Simulation summary

Hf₂Nb₃N₅ (space group R3̄m, No. 166), at a pressure of 5 GPa | DFT-r2SCAN | unit-cell parameter a: 3.137 Å | c-axis lattice parameter: 38.42 Å | density: 10.74 g cm⁻³ | mean NN distance: 2.208 Å | shortest Nb–neighbor distance in the first coordination shell: 2.204 Å | d_max from Nb to its first coordination shell: 2.246 Å
Mg₃CdZn₂Se₆ (space group P3m1, No. 156) | DFT-PBE (remark: doubtful: it includes the strain energy of another functional's geometry) | heat of formation: -0.9 eV/atom
Nb₂W₂Se₅Te₃ (space group Pm, No. 6) | DFT-r2SCAN | D(E) averaged from about 0.4 eV below to about 0.4 eV above EF: 0.380 states/eV per atom
Cd₂HgS₃ (space group P3m1, No. 156), under biaxial strain of +2% in the (0001) plane | Stillinger-Weber (force field) (remark: without LO-TO splitting) | highest optical phonon frequency at Γ: 366 1/cm
FeCoPt (space group C2/m, No. 12), under biaxial strain of +1% in the (100) plane | DFT-PBEsol | D(E) averaged from about 0.2 eV below to about 0.2 eV above EF: 0.942 states/eV per atom | spin polarization P close to the Fermi level: -62.94 % | highest spin moment of any atom: 2.753 Bohr magnetons | strain energy per atom: 2.871 meV per atom | average in-plane stress (tensile positive): 3.880 GPa
Ti4Nb2C3N3 (space group Pm), +0.8% biaxial strain in the (001) plane | SevenNet-l3i5 (machine-learned potential) | strain energy per atom: 1.937 meV per atom | average in-plane stress (tensile positive): 3.711 GPa
TaCoNiAl (space group P4mm) | DFT-PBEsol | D(E) averaged from about 0.2 eV below to about 0.2 eV above EF: 0.671 states/eV per atom | mean Fermi speed: 3.562 10⁵ m/s
La₂NiS₄ (space group I4/mmm, No. 139), [001] axis strained by -3%, remaining dimensions unchanged | DFT-PBE | mean NN distance: 2.610 Å | shortest Ni–neighbor distance in the first coordination shell: 2.349 Å | d_max from Ni to its first coordination shell: 2.349 Å
Bi₃AsSe₆, two-dimensional crystal, +4.8% uniaxial strain along the shortest lattice vector | DFT-PBE | in-plane lateral strain: -1.335 %
MgCd₄ZnS₆ (space group P3m1, No. 156), under biaxial strain of -2.4% in the (101̄0) plane | HSE06@PBE | calculated energy gap: 2.3 eV
Ni₂InAs (space group Pmn2₁, No. 31) | PET-OMat-S (machine-learned potential) | Voigt–Reuss–Hill shear modulus: 46.04 GPa | polycrystalline Young's modulus (Hill): 121.2 GPa | polycrystalline Poisson's ratio ν (Hill average): 0.316 | aggregate compressional wave velocity VP: 4.535 km s⁻¹ | polycrystalline shear wave velocity: 2.351 km s⁻¹ | Debye temperature derived from elastic moduli: 315.5 K
PtSSe, two-dimensional crystal, both in-plane lattice constants changed by -1% | GFN1-xTB (tight binding) | calculated Eg (direct): 1.401 eV